First-principles data

marcasite-type osmium diphosphide(010) (Pnnm), 14.7 Å thick layer; LAK; valence band maximum below the vacuum level: 5.66 eV
HZO(010) (Pc), 15.7 Å thick layer; PBE; valence band maximum below the vacuum level: 7.26 eV
Ga$_2$TeSe (P3m1), sheet, number of layers: 3; PBE+D3(BJ) (remark: doubtful); valence band maximum below the vacuum level: 5.19 eV
cadmium tin telluride (CdSnTe$_3$) (R3m), (11-20) surface plane, 8.8 Å thick layer; PBE+D3(BJ); valence band maximum below the vacuum level: 4.80 eV
Ba3ZnP2S (P4/mmm), (110) surface, 13.2 Å film; PBE; valence band maximum below the vacuum level: 3.35 eV
Ge2Sb2Te5 (Cm), (010) surface, 12.0 Å film; PBEsol; valence band maximum below the vacuum level: 4.49 eV
zinc blende gallium phosphide(110) (F-43m), 13.6 Å thick layer; PBE; valence band maximum below the vacuum level: 5.30 eV [measured: ionisation energy 5.98 eV (single crystal, (110) face, 1x1 surface)]
2H-aluminum phosphide(11-20), 13.5 Å thick layer; PBEsol+D3(BJ); valence band maximum below the vacuum level: 5.55 eV
3C-silicon carbide(110) (F-43m), H-passivated thin film, t = 7.7 Å; PBEsol; valence band maximum below the vacuum level: 5.12 eV
monoclinic sodium hydroxide(010), 10.1 Å thick layer; PBEsol; valence band maximum below the vacuum level: 4.08 eV
magnesium zinc oxide (MgZn$_5$O$_6$) (P31m), (10-10) surface plane, 14.8 Å thick layer; PBE; valence band maximum below the vacuum level: 6.21 eV
Al$_2$AsP(11-20) (P3m1), 11.9 Å thick layer; PBEsol; valence band maximum below the vacuum level: 5.51 eV
In2SeS (P63mc), sheet, 3 layers; r2SCAN+D3(BJ) (remark: doubtful); valence band maximum below the vacuum level: 6.21 eV
Te$_5$Se(100) (P2), 11.6 Å thick layer; rSCAN; valence band maximum below the vacuum level: 5.27 eV
lithium phosphide (LiP$_5$) (Pna2$_1$), (100) surface plane, 5.2 Å thick layer; LDA; valence band maximum below the vacuum level: 4.75 eV
hafnium oxide(100) (Pca2$_1$), 7.8 Å thick layer; PBEsol; valence band maximum below the vacuum level: 7.22 eV
barium calcium fluoride (BaCaF$_4$) (R-3m), (11-20) surface plane, 10.3 Å thick layer; PBE0@PBE; valence band maximum below the vacuum level: 8.51 eV
rock-salt NaBr (Fm-3m), (001) surface, 11.9 Å film; AM05; valence band maximum below the vacuum level: 6.19 eV
strontium iron hydride (Sr$_2$FeH$_6$) (Fm-3m), (111) surface plane, 4.3 Å thick layer; PBE (remark: doubtful); valence band maximum below the vacuum level: 2.29 eV
2H-CdI2 (P-3m1), sheet, 2 layers; optB88-vdW; valence band maximum below the vacuum level: 6.47 eV
GeSiO$_4$(001) (P2/c), 9.3 Å thick layer; PBE; valence band maximum below the vacuum level: 7.44 eV
tetragonal BiOBr (P4/nmm), sheet, 3 layers; optB86b-vdW; valence band maximum below the vacuum level: 7.25 eV [measured: BiOBr (P4/nmm): ionisation energy 5.94 eV (as-prepared powder, UPS)]
aluminum arsenide, (110) film, thickness of about 8 Å, with substitution of the outermost As by P; PBEsol; valence band maximum below the vacuum level: 5.55 eV
wurtzite aluminum antimonide(10-10) (P6$_3$mc), 7.6 Å thick layer; HSE06@PBE; valence band maximum below the vacuum level: 5.22 eV [measured: AlSb (phase not stated): ionisation energy 5.22 eV (photothreshold)]